Simulation summary

Compound  Symmetry  System  Method  Remark  Result
bare Ir(111)  -  band of the Ir-Si stretch of Si bonded to three C and Ir (mixed with the skeletal bend at Si bonded to three C and Ir; one mode per cell) at the reacting site after the step SiHMe3 → SiMe3* + H*, 1.0 nm² cell  PBEsol  not checked against measurements; the product may have lower forms  surface-normal component of the infrared intensity per cell 11 km/mol
MoSi2(110) surface step SiHBr2(a) → SiBr2(a) + H(a) (tetragonal phase, Mo/Si-terminated)  -  -  harmonic transition-state theory on RPBE//rev-vdW-DF2  -  log10 of the forward rate constant in s⁻¹ at 200 °C 6.6; log10 of the forward rate constant in s⁻¹ at 300 °C 7.8; log10 of the forward rate constant in s⁻¹ at 400 °C 8.6; log10 of the reverse rate constant in s⁻¹ at 300 °C, per site at unit coverages 6.9
isolated scandium adatom on an unsupported 2H-MoSe2 monolayer  -  -  rev-vdW-DF2  the same atoms are lower as another defect; not checked against measurements  neutral formation energy referenced to hcp Sc 2.19 eV
hydroxylated α-cristobalite SiO2(101) (single silanols, 4.9 OH/nm²)  -  band of the torsion of NH2 bonded to Hf (mixed with the bend of OH bonded to Hf and Si; one mode per cell) at the reacting site after the step O-HfBr3* + NH3 → O-HfBr2(NH2)* + HBr (earlier: HfBr4 binds at O-H and loses Br as HBr), 1.6 nm² cell  rev-vdW-DF2  not checked against measurements; the product may have lower forms; less sure, as it couples to atoms that were held  surface-normal component of the infrared intensity per cell 0.4 km/mol
MgO  Fm-3m  argon diffusing interstitially, path: the lowest for long-range travel, charge 0  PBEsol  a rival form or path lies close; not checked against measurements  migration volume (positive if pressure raises the barrier) 1.3 Å3; strain derivative of the migration barrier for biaxial strain in the (001) plane (tensile positive), minimum over orientations -382 meV/%; strain derivative of the migration barrier for biaxial strain in the (001) plane (tensile positive), maximum over orientations 166 meV/%; lowest (signed) strain coefficient of the migration energy among orientations, under uniaxial tension along [110] -217 meV/%; highest change in migration barrier per unit tensile strain over all orientations, uniaxial stress along [110] 78 meV/%
hydroxylated monoclinic HfO2(-111), with 2.3 terminal OH and 2.3 bridging OH per nm²  -  reaction O-H* + GeI4 → O-GeI3* + HI (first ligand exchange), 1.31 nm² cell  r2SCAN+rVV10  this method missed its lab check on barriers; the saddle may be that of another motion  activation energy barrier relative to an intermediate state 0.37 eV; ΔE_TS (vs. separated reactants) -0.71 eV; reverse barrier from an intermediate 0.48 eV; overall barrier E_b (biggest climb from any state to a downstream state, up to and including desorption) 0.84 eV
MoC  P-6m2  vacancy-mediated migration of iron, on Mo's site, paired with a vacancy of Mo, rich limits set by the pure elements or spontaneous vacancies, ignoring other compounds  PBEsol on r2SCAN geometries  the same calculation in r2SCAN missed its lab check; diffusion in real samples may be far faster  Mo-rich activation energy for diffusion via equilibrium vacancies 9.37 eV; C-rich activation energy for diffusion via equilibrium vacancies 8.92 eV
clean α-Al2O3(0001) surface  -  reaction WF5* → WF4* + F* (further dissociation; following WF6 → WF5* + F*; the grafted W is bonded to three O of the surface), 1.37 nm² cell  HSE06-D3(BJ)//r2SCAN+rVV10  not checked against measurements; the starting surface has a lower form  reaction energy -0.45 eV; ΔE_rxn, product at the best site found -1.17 eV
the gas-phase protolysis Al(CH3)2Cl + HBr → Al(CH3)2Br + HCl  -  -  transition-state theory with Eckart tunneling on PBE0-D3(BJ)//ωB97X-D3(BJ)  the same calculation in ωB97M-V missed its lab check on rates; overstated, as the saddle lies below the reactants  log10 k at 100 °C (high-pressure limit, k in cm³ molecule⁻¹ s⁻¹) -10.4; log10 k at 200 °C (high-pressure limit, k in cm³ molecule⁻¹ s⁻¹) -11.0; log10 k at 300 °C (high-pressure limit, k in cm³ molecule⁻¹ s⁻¹) -11.3; log10 k at 400 °C (high-pressure limit, k in cm³ molecule⁻¹ s⁻¹) -11.5
In_3 cluster on W(110) with a 1/2 ML (2×1) O overlayer in threefold hollows  -  unreacted with the surface  RPBE  the same calculation in r2SCAN+rVV10 missed its lab check  heaped or upright minus flat-lying energy difference 0.52 eV
reaction Ti(CH3)2Cp2* + H* → Ti(CH3)2(Cp)* + CpH* on Si-terminated TiSi(210) (axes b < c < a)  -  -  harmonic transition-state theory on r2SCAN+rVV10//rev-vdW-DF2  the same calculation in rev-vdW-DF2 missed its lab check on barriers; the path may rise further; only an estimate, as no saddle converged  200 °C forward rate constant per site at unit coverages, log10(k/s⁻¹) -2.2; 300 °C forward rate constant per site at unit coverages, log10(k/s⁻¹) 0.5; 400 °C forward rate constant per site at unit coverages, log10(k/s⁻¹) 2.4; log10 of the reverse rate constant in s⁻¹ at 300 °C, per site at unit coverages -1.6
C  Fd-3m  Mg on C's site next to O on C's site, charge 0, spin 1, about Cs symmetry, nucleus: O with 2 C at 1.42 Å and 1 Mg at 1.73 Å, part of the defect, 2.08 Å from the atom with the most spin  DD-PBE0 on HSE06 geometries  the ground state is unsure  ¹⁷O Fermi contact term -88.1 MHz; anisotropic ¹⁷O hyperfine coupling constant b (A∥ = a + 2b) -7.46 MHz; ¹⁷O C_Q -12.3 MHz; net unpaired spin inside the atomic Voronoi polyhedron 0.099 electrons
dissociation of adsorbed SiH2Cl2 into adsorbed SiHCl2 and adsorbed H on the Si-terminated (011) surface of MnP-type RhSi (b < a < c setting) precovered with 10.1 F per nm²  -  1.58 nm² cell  optB88-vdW//rev-vdW-DF2  the same calculation in rev-vdW-DF2 missed its lab check on clean surfaces' barriers; the surface itself rearranges; the layer rearranges into a lower form than its reference; the layer has a lower arrangement that the search missed; counts from the reactant's rearranged layer; may include a further rebuilding of the surface  forward activation barrier from the adsorbed reactant 0.13 eV
the reactant complex of the gas-phase ligand exchange Ta(CH3)2F3 + Al(CH3)3 → Ta(CH3)3F2 + Al(CH3)2F  -  singlet  ωB97X-D3(BJ)  -  entropy relative to the separated reactants at 298 K and 1 bar -164.7 J/(mol K); total Hirshfeld charge of the reactant 1 fragment 0.26 e
3C-SiC  F-43m  Rh on Si's site, 3C polytype, charge -1, spin 1, about Cs symmetry, nucleus: Rh with 4 C at 2.02 Å, part of the defect and with the most spin  PBEsol on HSE06 geometries  the ground state is unsure  net unpaired spin inside the atomic Voronoi polyhedron 0.269 electrons
amorphous InGaZnO4 with 6.9 OH per nm²  -  band of the Ga-O stretch of OH bonded to Ga (one mode per cell) at the reacting site before the step O-SiH2(NHtBu)* + H2O → O-SiH2(OH)* + tBuNH2 (earlier: SiH2(NHtBu)2 binds at O-H and loses NHtBu as tBuNH2), 1.2 nm² cell  rev-vdW-DF2  one small patch, and a learned potential made the glass  average length of the bonds undergoing the stretching vibration 1.838 Å
wurtzite GaN  -  lithium on the gallium site next to zinc on the gallium site, charge -1, spin 1, about Cs symmetry, nucleus: Ga with 4 N at 1.92 to 1.96 Å, 4.78 Å from the atom with the most spin, mean of 2 alike  DD-PBE0 on HSE06 geometries  the isotropic part lacks core polarization  A_iso(⁶⁹Ga) -48.3 MHz; b(⁶⁹Ga) (axial hf term, A∥ = a + 2b) -0.60 MHz
w-AlN  -  sulfur on the nitrogen site next to a vacancy on the aluminum sublattice, net spin 2 μB at charge 0 and 1 μB at charge -1, in a metastable form at charge -1  r2SCAN  such values missed their lab check  emission FWHM at 0 K for electron capture in charge state 0 0.42 eV; photoluminescence linewidth at 0 K for recombination of a valence-band hole with the defect in charge state -1 0.44 eV
β-Ga2O3  -  titanium on the gallium site next to a vacancy on the gallium sublattice, charge -2, on the Ga site with 4 O at 1.84 to 1.87 Å, atom: O with 2 Ga at 1.83 to 1.93 Å and 1 Ti at 1.99 Å, 1.8 Å from the defect  HSE06 ΔSCF on r2SCAN geometries  such values missed their lab check  ΔE_B(O 1s) relative to the same site in the perfect lattice -1.23 eV; O 1s core-level shift with respect to the site-averaged pristine bulk value -1.10 eV
Si(100)-(2×1), with one OH and one H on each dimer, and every OH on the same side of the row  -  O atom (in C4H12O4Ti; bonded to C and Ti; one of 2 alike) of reacted Ti(OMe)4 (turned into C4H13O5Ti (with OH from the slab, on Si)), coverage 0.85 per nm²  r2SCAN+rVV10  the surface is metastable, as it has a lower form; other products may be lower  oxygen–carbon bond length 1.41 Å; oxygen–titanium bond length 1.80 Å; height z (z = 0 at the top heavy atom of the adsorbate-free surface) 2.9 Å
gas-phase ligand exchange between SiF2(CH2CH3)2 and Zn(C2H5)2 to form SiF(CH2CH3)3 and Zn(C2H5)F  -  -  ωB97X-D3(BJ)  -  entropy of activation at 298 K and 1 bar (singlet pathway, from separated reactants) -208.1 J/(mol K); zero-point energy correction to the activation enthalpy from separated reactants (singlet pathway) 4.0 kJ mol⁻¹
pristine (110) surface of rutile GeO2  -  ordered monolayer of the amine C10H6F17N (R-NH2 → RNH2*, R = 1H,1H,2H,2H-perfluorodecyl), 2.24 molecules per nm², 2 per cell  rev-vdW-DF2  not checked against measurements; sensitive to the slab's thickness  reaction energy per molecule relative to the uncoated surface and gas-phase molecules (negative = favorable) -2.49 eV; energy change per unit area on reaction of the gas with the uncoated surface (negative if energy is released) -5.6 eV/nm²
reaction Al(CH3)2Cl* → Al(CH3)2* + Cl* on Al-terminated RuAl(100) precovered with 2.5 Me-amd per nm²  -  1.61 nm² cell, Me-amd: N,N'-dimethylacetamidinate  harmonic transition-state theory on RPBE//rev-vdW-DF2  the saddle has no imaginary mode on a rigid slab; the layer rearranges into a higher form than its reference, and a lower one may exist; any barrier to entering the layer is left out; may be too fast, as any rise to the separated fragments isn't counted  log10 of the probability of reaction per impinging gas molecule at 300 °C, provided the layer does not block it -16.0
V_O + H near the interface of a-HfO2 on a-Al2O3  -  1.9 Å into the amorphous HfO2 from interface 1  HSE06  one site in one model; the defect moves or rebonds away from this site; a lower structure may be missing; the passivant doesn't stay bonded at the defect; a nearby site is lower; a lower state of another sort isn't counted; includes a wider rearrangement of the stack; not checked against measurements  E_reaction (passivation, H2 reservoir) at E_F = E_midgap of amorphous HfO2, negative for exothermic 1.13 eV